Calculated properties

reaction Ir(cyclo[CH2CHCHCHCHCH])(EtCp)* → Ir(EtCp)* + cyclo[CH2CHCHCHCHCH]* on Ir(111)
functional: optB88-vdW//rev-vdW-DF2
remark: the same calculation in rev-vdW-DF2 missed its lab check
intrinsic activation energy of the surface step, from the adsorbed reactant: 0.59 eV

breakdown of Rh(C2H4)Cl2 already adsorbed on rhodium (111) into RhCl2* and C2H4*
functional: optB88-vdW//rev-vdW-DF2
remark: the same calculation in rev-vdW-DF2 missed its lab check
intrinsic activation energy of the surface step, from the adsorbed reactant: 0.40 eV

the reaction TiCpCl3* → TiCpCl2* + Cl* on Al-terminated γ-TiAl(110)
functional: RPBE//rev-vdW-DF2
remark: may include the slab's own magnetism; only an estimate, as no saddle converged
intrinsic activation energy of the surface step, from the adsorbed reactant: 0.37 eV
transition-state energy referenced to the vapour-phase reactant: 0.15 eV

decomposition of surface-bound CH3NC to surface-bound CH2NC and hydrogen adatom on Mo(111)
functional: optB88-vdW//rev-vdW-DF2
remark: the same calculation in rev-vdW-DF2 missed its lab check
intrinsic activation energy of the surface step, from the adsorbed reactant: 0.78 eV

OH(a) → H(a) + O(a) dissociation step on the Co/Si-terminated CoSi(100) facet
functional: r2SCAN+rVV10//rev-vdW-DF2
remark: the same calculation in rev-vdW-DF2 missed its lab check; the energy of spin polarization is rev-vdW-DF2's; the slab's lower magnetic state isn't used
intrinsic activation energy of the surface step, from the adsorbed reactant: 1.23 eV

the reaction Cu(CH3CH(CH2)NC(CH3)NCH(CH3)CH3)* → Cu* + CH3CH(CH2)NC(CH3)NCH(CH3)CH3* on Al-terminated θ-CuAl2(001)
functional: RPBE//rev-vdW-DF2
remark: the saddle has no imaginary mode on a rigid slab; the surface itself rearranges
intrinsic activation energy of the surface step, from the adsorbed reactant: 0.75 eV

Al(CH3)I* → Al(CH3)* + I* on the Al-terminated Al3Ta(110) surface
functional: RPBE//rev-vdW-DF2
remark: the saddle has no imaginary mode on a rigid slab
intrinsic activation energy of the surface step, from the adsorbed reactant: 0.25 eV

the reaction cyclo[C(CH2CH3)(SiH2)CHCHCHCH]* → cyclo[C(CH2CH3)(SiH)CHCHCHCH]* + H* on Ni/Si-terminated NiSi(010) (axes b < a < c)
functional: r2SCAN+rVV10//rev-vdW-DF2
remark: the same calculation in rev-vdW-DF2 missed its lab check
intrinsic activation energy of the surface step, from the adsorbed reactant: 0.27 eV

CH2N(a) → HCN(a) + H(a) on the Si-terminated (111) face of TiSi2, Strukturbericht C54
functional: rev-vdW-DF2
remark: this method missed its lab check
intrinsic activation energy of the surface step, from the adsorbed reactant: 0.55 eV

AlHI2* → AlHI* + I* on the Al-terminated Al3Ti(110) surface
functional: r2SCAN+rVV10//rev-vdW-DF2
remark: the same calculation in rev-vdW-DF2 missed its lab check
intrinsic activation energy of the surface step, from the adsorbed reactant: 0.28 eV
transition-state energy referenced to the vapour-phase reactant: -2.21 eV

decomposition of surface-bound CH2C(CH2)OH to surface-bound CH2C(CH2)O and hydrogen adatom on Cu(111)
functional: optB88-vdW//rev-vdW-DF2
remark: the same calculation in rev-vdW-DF2 missed its lab check
intrinsic activation energy of the surface step, from the adsorbed reactant: 0.92 eV

decomposition SiHCl2* → SiCl2* + H* over MnP-structured RhSi (011), Si termination, axes b < a < c
functional: rev-vdW-DF2
remark: this method missed its lab check
intrinsic activation energy of the surface step, from the adsorbed reactant: 0.34 eV

the reaction SiH3CH2CHCH2* → CH2CHCH2* + SiH3* on Si-terminated IrSi(011) (axes b < a < c)
functional: rev-vdW-DF2
remark: this method missed its lab check; a pose with a barely broken bond is lower; it probably has a faster way to split
intrinsic activation energy of the surface step, from the adsorbed reactant: 1.28 eV

the reaction CHOH* → HCO* + H* on Si-terminated NiSi2(111)
functional: RPBE//rev-vdW-DF2
intrinsic activation energy of the surface step, from the adsorbed reactant: 0.40 eV

Al(CH2CHCH2)(CH3)* → Al(CH3)* + CH2CHCH2* on Al/Co-terminated CoAl(110)
functional: r2SCAN+rVV10//rev-vdW-DF2
remark: the same calculation in rev-vdW-DF2 missed its lab check; the slab's lower magnetic state isn't used
intrinsic activation energy of the surface step, from the adsorbed reactant: 0.25 eV

the reaction CCHCHCCCH2CH2CO* → CCH2CH2CO* + CCHCHC* on Ru(0001)
functional: optB88-vdW//rev-vdW-DF2
remark: the same calculation in rev-vdW-DF2 missed its lab check
intrinsic activation energy of the surface step, from the adsorbed reactant: 0.55 eV